Q: What does WC give for the (110) facet of Fe2 Ni3 Pt1 (P4/mmm, #123) (7.3 Å film)?
A: The DOS within ~0.2 eV of EF is 1.094 states/eV per atom, the spin polarization around the Fermi energy is -65.69 % and the max. atomic spin moment ms is 3.071 μB.

Q: What does r2SCAN give for the (10-10) surface of Y2CO (R-3m) (6.0 Å film)?
A: The DOS within ~0.2 eV of EF is 0.402 states/eV per atom.